hexagonal zirconium monoxide, uniaxial strain ∥ [1-100]: +1.6% | HSE06 (remark: without LO-TO splitting) | highest-frequency Γ mode without LO–TO splitting: 525 cm-1
H2Ba2SOI2 [Cm, No. 8] | vdW-DF2 (remark: doubtful) | hole effective mass (harmonic mean over directions): 3.147 mₑ
chromium germanide (Cr7Ge) [Pm-3, No. 200], (001) biaxial strain, ε = -1% | PBEsol | atomic volume: 11.3 Å³/atom
In2BP3 [I-4m2, No. 119] | LDA | atomic volume: 19.6 Å³/atom